Computed values

compound; space group; theory; bulk modulus K [GPa]
Mg2AgAlSe4; I-42m, tetragonal; BEEF-vdW; 46
NaSrRhF6; P312, trigonal; PET-MAD-S 1.6 (machine-learned potential); 57
CsKScBiSe4; P2/m; PET-OMAD-S (machine-learned potential); 38
ordered Sr0.8Ca0.2Te; I4/mmm, tetragonal; PET-OMat-S (machine-learned potential); 32
CaAuNiGe2; I-4m2, tetragonal; PET-OMat-S (machine-learned potential); 78
Li2MgZnN2; R3m, rhombohedral; GGA-PBEsol; 112
InGaAsBi; I212121, orthorhombic; PET-OMAD-S (machine-learned potential); 46
Ba2NbSnO6; Fm-3m, cubic; MACE-MPA-0 (machine-learned potential); 84
InGa2Te2Se; Cm; rVV10; 24
2H-YCuO2; P63/mmc, hexagonal; r²SCAN; 127
InAl3AsSb3; P3m1, trigonal; GGA-PBEsol; 53
Zr2Au3Ag; P4mm; GGA-PBEsol; 157